[PBEsol] CuAsF4 (space group Cmmm), at 9 GPa: volume = 12 Å3/atom
[r2SCAN] ZrMoSi4 (space group P2): shortest Zr nearest-neighbour distance = 2.636 Å, first-shell Zr bond distance (max.) = 3.308 Å
[r2SCAN] Sn2SiGe3 (space group Cm), +1% uniaxial strain along [010]: density of states within about 0.4 eV of the Fermi energy = 0.078 states/eV per atom, strain energy per atom = 0.766 meV atom⁻¹, uniaxial normal stress (compression negative) = 1.041 GPa
[r2SCAN] MoSSe, isolated sheet, isotropic in-plane strain of -3%: strain energy per atom = 29.53 meV atom⁻¹, average in-plane stress σ_2D (+ tensile, − compressive) = -5.356 N/m
[MEAM (force field)] PdNi3 (space group C2/m), uniaxial strain ε = +2.4% along [001]: volume = 12 Å3/atom
[PET-OMat-S (machine-learned potential)] RuMn3Se8 (space group R-3): bulk modulus K = 150 GPa
[PBEsol] Co8SiN (space group P-42m): formation enthalpy = 0.3 eV per atom
[PBE+U] CsCuFeF6 (space group C2/c): calculated lowest unoccupied minus highest occupied band energy on the Brillouin-zone sampling grid (can exceed the band gap, 0 if smaller than 0.1 eV) = 0.52 eV
[PET-OMat-S (machine-learned potential)] rutile HfO2 (space group P4_2/mnm), under an applied pressure of 9 GPa: enthalpy relative to the fluorite phase = 31.76 meV atom⁻¹
[MACE-MPA-0 (machine-learned potential)] MgZn4O5 (space group I-4m2), +2% isotropic strain within the (110) plane: strain energy per atom = 3.126 meV atom⁻¹, average in-plane normal stress (+ tensile, − compressive) = 1.959 GPa
[HSE06@PBE] InGa2P3 (space group Cm), uniaxial strain ε = +2.25% along [100]: calculated direct gap E_g,dir = 1.866 eV
[PBEsol] B2 MgRh: C44 = 82.16 GPa, ν_H = 0.291, polycrystalline longitudinal elastic wave velocity v_l = 5.446 km/s, polycrystalline transverse sound velocity = 2.956 km/s, Debye temperature (elastic) = 401.3 K
[MACE-MPA-0 (machine-learned potential)] TaNbCo4 (space group P-3m1), +1% biaxial strain in the (0001) plane: strain energy per atom = 2.476 meV atom⁻¹, average in-plane normal stress (+ tensile, − compressive) = 3.073 GPa
[PBE] CuAlTe2 (space group P3m1): wavenumber of the lowest-lying optical phonon at the Brillouin zone centre (negative if imaginary) = 31.23 1/cm
[PET-OMat-S (machine-learned potential)] ZrNbN2 (space group Imma): volume = 12 Å3/atom
[PBE] In3GaPSb3 (space group Pmm2), uniaxial strain ε = +2.4% along [001]: first-shell In bond distance (max.) = 2.846 Å, average transverse strain = -0.779 %